underdense amorphous InGaZnO4 of density 5.24 g/cm³, In atom (bonded to 5 O at 2.02 to 2.38 Å), quenched sample no. 3, free of defects by LAK on r2SCAN geometries (remark: such values missed their lab check, which had only other elements; a learned potential made the glass) → quadrupole coupling C_Q of ¹¹⁵In -367 MHz
amorphous In2O3, In atom (bonded to 5 O at 2.04 to 2.28 Å), defect-free, quenched sample 2 by r2SCAN with semicore states (remark: such values missed their lab check, which had only other elements; a learned potential made the glass) → quadrupole coupling C_Q of ¹¹⁵In -204 MHz